Calculated properties

When Rh2Cr(010) (Cmcm) (6.8-Å-thick slab) is calculated with r²SCAN, the electron work function is 5.0 eV.